When BaGe3 in I4/mmm is calculated with r2SCAN, the hyperbolic bandwidth is 0.26 eV and the mean ε2 over 800–2500 nm (interband only, no Drude term) is 36. When orthorhombic Sn3Te2Se in Immm is calculated with r2SCAN+rVV10, the elastic tensor component C11 is 91.0 GPa, the elastic tensor component C12 is 5.1 GPa, the elastic tensor component C13 is 53.0 GPa, the elastic tensor component C22 is 134 GPa, the elastic tensor component C23 is 3.9 GPa and the elastic tensor component C33 is 90.2 GPa. In experiments on MgAl2O4 (Fd-3m), the cohesive energy is 6.101 eV per atom. In experiments on MgAl2O4 (spinel, Fd-3m), the density is 3.582 g/cm³ (299 K, X-ray cell volume). We ran r2SCAN on trigonal MgAl2O4 in P3m1 and found that its energy above the convex hull is 9 meV/atom, its E_coh is 6.14 eV per atom and its crystal density is 3.58 g/cm3. We ran r2SCAN on cubic Mg6TiO8 in Fm-3m and found that its energy spacing of the two uppermost valence bands is 0.00 eV.